{"formula": "Cu(C₃H₄N₂)₃(H₂O)₂²⁺ (aq)", "case": "square pyramidal, doublet, ligand bound by 3 ring N, protonated at ring N ×3; ligand, in any protonation state: imidazole", "xc": "B3LYP-D4/C-PCM with no outer waters", "d(O–H) of the most positively charged hydrogen [Å]": 0.971, "E_ZPE [kJ/mol]": 706.9, "number of atoms coordinated to Cu": 5}
{"formula": "aqueous [TiCl4(OH)(H2O)]²⁻", "case": "octahedral, doublet", "xc": "B3LYP-D4/C-PCM with no outer waters", "d(O–H) of the most positively charged hydrogen [Å]": 0.973, "E_ZPE [kJ/mol]": 106.7, "number of atoms coordinated to Ti": 6}
{"formula": "Mn(SO₄)₂(H₂O)₄²⁻ ion in water solution", "case": "octahedral, sextet, ligand bound by 2 sulfuryl O; ligand, in any protonation state: sulfate", "xc": "B3LYP-D4/C-PCM with no outer waters", "d(O–H) of the most positively charged hydrogen [Å]": 0.969, "E_ZPE [kJ/mol]": 348.8, "number of atoms coordinated to Mn": 6}
{"formula": "aqueous [Fe(C3H4N2)3(H2O)3]³⁺", "case": "octahedral, sextet, ligand bound by 3 ring N, protonated at ring N ×3; ligand, in any protonation state: imidazole", "xc": "B3LYP-D4/C-PCM with no outer waters", "d(O–H) of the most positively charged hydrogen [Å]": 0.972, "E_ZPE [kJ/mol]": 774.5, "number of atoms coordinated to Fe": 6}